Computed values

tetragonal Pt3Ta2 (space group I4/mmm) / PBEsol / lowest zone-center optical phonon frequency (negative if imaginary) 53.60 cm⁻¹
monoclinic SnNa2MgSSe3 (space group Cm) / HSE06 / cell volume per atom 29 Å3/atom
NbRu2Al (space group Fm-3m), +0.5% biaxial strain in the (001) plane / HSE06 (remark: doubtful) / calculated minimum direct band gap 0.563 eV
cubic perovskite TlMgF3, at p = 4 GPa / r2SCAN / static dielectric constant κ 13
Ga5AlN4As2 (space group P3m1), on the lattice of Ga5AlN4P2 / PET-MAD-S 1.6 (machine-learned potential) / lowest zone-center optical phonon frequency (negative if imaginary) 42.89 cm⁻¹
Cd2Be2STe3 (space group P3m1) / vdW-DF3-opt1 / cell volume per atom 26 Å3/atom
triclinic ordered Cs0.5K0.5SbS0.5Se1.5 (space group P1), -2.25% equibiaxial strain in (001) / r2SCAN / static dielectric constant κ 17
tetragonal Ga4MgAgLa (space group P4/mmm) / PET-OMAD-S (machine-learned potential) / GH 32.12 GPa / Young's modulus (Voigt–Reuss–Hill average) 82.13 GPa / elastic tensor component C11 104.2 GPa / elastic tensor component C12 23.46 GPa / elastic tensor component C13 45.24 GPa / elastic tensor component C33 131.9 GPa
monoclinic Zr2Y4C5N (space group Cm) / r2SCAN / mean interatomic distance between nitrogen and its 6 nearest neighbouring atoms 2.430 Å / mean interatomic distance between carbon and its 6 nearest neighbouring atoms 2.472 Å
trigonal TlLiS (space group P3m1), [0001], [1-100] shear strain component = +3.38% / r2SCAN+D4 (remark: without LO-TO splitting) / maximum zone-center phonon frequency (no LO-TO splitting) 382 cm⁻¹
tetragonal PdZrTiHf (space group P4mm) / r2SCAN (remark: doubtful) / ħω_p,c 3.363 eV / ρ0λ along c 14.82 10⁻¹⁶ Ω m²
monoclinic Tl2GeSeTe (space group P21/m) / r2SCAN / cell volume per atom 32 Å3/atom
tetragonal GaZn2Ti (space group P4/mmm), lattice parameters set to VZn2Ga values / PBEsol (remark: without LO-TO splitting) / maximum zone-center phonon frequency (no LO-TO splitting) 316 cm⁻¹
tetragonal Ga2Ag2Y (space group I4/mmm) / revTPSS / density of states within about 0.2 eV of the Fermi energy 0.530 states/eV per atom
rhombohedral Hf2C (space group R-3m) / PBEsol / electrical resistivity at 300 K 24 μΩ·cm
tetragonal Zn2Sc2AsSbO2 (space group P4mm) / r2SCAN+rVV10 / calculated Eg 0.0 eV